Simulation summary

Ti5ZnGa2 (space group C2/m), Hg substituting for Zn, 1 in 4 by PBEsol → D(E) averaged from about 0.4 eV below to about 0.4 eV above EF 0.968 states/eV per atom
Ga1 Pd1 Rh1 (space group I4mm), Cd at the Pd position, 1 in 9 by r2SCAN+rVV10 → D(E) averaged from about 0.4 eV below to about 0.4 eV above EF 0.558 states/eV per atom
Co2 Mn1 Sn1 (space group P4/mmm) by HSE06 → D(E) averaged from about 0.4 eV below to about 0.4 eV above EF 0.394 states/eV per atom, spin polarization near the Fermi level -31.04 %, maximum local spin moment 3.861 Bohr magnetons; vs experiment: Co2 Mn1 Sn1 (L2_1, Fm-3m): ordered moment 3.6 μB (for Mn)
In1 Pd3 Sc4 (space group R-3m), neutral Pd vacancy defect (14-fold site), 32-atom cell by PBEsol → D(E) averaged from about 0.4 eV below to about 0.4 eV above EF 0.767 states/eV per atom
Cu1 O1 (space group P4₂/mmc), Pd at the Cu position, 1 in 16 by LDA+U → D(E) averaged from about 0.4 eV below to about 0.4 eV above EF 0.509 states/eV per atom
Cd1 S3 Sn2 (space group I4/mmm) by r²SCAN → D(E) averaged from about 0.4 eV below to about 0.4 eV above EF 0.058 states/eV per atom
Ba2 In1 Mg6 (space group C2/m) by HISS → D(E) averaged from about 0.4 eV below to about 0.4 eV above EF 0.491 states/eV per atom
Mo1 Se3 Te1 V1 (space group P3m1), Sb at the vanadium position, 1 in 4 by rMS-RPBEl → D(E) averaged from about 0.4 eV below to about 0.4 eV above EF 0.307 states/eV per atom, spin polarization near the Fermi level 7.34 %, total magnetization of the cell 3.628 Bohr magnetons, maximum local spin moment 1.330 Bohr magnetons
Hf2 Pt9 Ta1 (space group P4/mmm), Zr at the Hf position, 1 in 4 by vdW-DF3-opt1 → D(E) averaged from about 0.4 eV below to about 0.4 eV above EF 0.666 states/eV per atom
SrCa2Mg9 (space group R-3m), neutral Sr-on-Mg antisite (site 2 of 3), 48-atom cell by r2SCAN+D3(BJ)-ATM → D(E) averaged from about 0.4 eV below to about 0.4 eV above EF 0.572 states/eV per atom
Pt1 Ru3 (space group P6₃/mmc), Pd at the Ru position, 1 in 18 by HSE06 → D(E) averaged from about 0.4 eV below to about 0.4 eV above EF 0.821 states/eV per atom
Pb2CdS2Se (space group I4/mmm), Al substituting for Pb, 1 in 10 by PBEsol → D(E) averaged from about 0.4 eV below to about 0.4 eV above EF 0.172 states/eV per atom
Nb2C (space group Pbcn), Cr substituting for Nb, 1 in 16 by rev-vdW-DF2 → D(E) averaged from about 0.4 eV below to about 0.4 eV above EF 0.541 states/eV per atom
N1 Ta1 W1 (space group P31m), S at the N position (site 2 of 2), 1 in 9 by r2SCAN+SOC → D(E) averaged from about 0.4 eV below to about 0.4 eV above EF 0.472 states/eV per atom
P3 Ti4 (space group I-43d), neutral interstitial P, 28-atom cell by vdW-DF-C09 → D(E) averaged from about 0.4 eV below to about 0.4 eV above EF 0.667 states/eV per atom
Ba1 Cu1 O2 (space group P4/mmm), N at the O position, 1 in 16 by r²SCAN (remark: doubtful) → D(E) averaged from about 0.4 eV below to about 0.4 eV above EF 0.316 states/eV per atom
rock-salt ScSe (space group Fm-3m), Re substituting for Sc, 6.25% Re by r2SCAN+SOC → D(E) averaged from about 0.4 eV below to about 0.4 eV above EF 0.561 states/eV per atom
Mn3 Te8 V1, two-dimensional structure by PBEsol → D(E) averaged from about 0.4 eV below to about 0.4 eV above EF 0.624 states/eV per atom, spin polarization near the Fermi level -0.53 %, maximum local spin moment 2.780 Bohr magnetons
Ag1 Ni1 Te2 (space group R-3m), Co at the Ag position, 1 in 7 by HSE06 → D(E) averaged from about 0.4 eV below to about 0.4 eV above EF 0.348 states/eV per atom
Ir1 O5 Sr1 Zn1 (space group C2/c), neutral Sr on the Zn site, 32-atom cell by r2SCAN+D3(BJ) → D(E) averaged from about 0.4 eV below to about 0.4 eV above EF 0.204 states/eV per atom, spin polarization near the Fermi level 28.49 %, total magnetization of the cell 11.9 Bohr magnetons, maximum local spin moment 1.241 Bohr magnetons
La3Pt2Ge4 (space group C2/m), Lu substituting for La (site 2 of 2), 11.1% Lu by MVS → D(E) averaged from about 0.4 eV below to about 0.4 eV above EF 0.445 states/eV per atom
Mo1 Ti5 Zn4 (space group P4/mmm), neutral Mo on the Ti site (site 3 of 3), 40-atom cell by PBEsol → D(E) averaged from about 0.4 eV below to about 0.4 eV above EF 0.788 states/eV per atom
Ga1 Ir1 O4 (space group I4₁md), neutral Ir vacancy defect, 24-atom cell by MS-PBEl → D(E) averaged from about 0.4 eV below to about 0.4 eV above EF 0.526 states/eV per atom
Ni2 Sb1 Zr1 (space group P6₃/mmc), Al at the Ni position, 1 in 16 by r2SCAN+SOC → D(E) averaged from about 0.4 eV below to about 0.4 eV above EF 0.465 states/eV per atom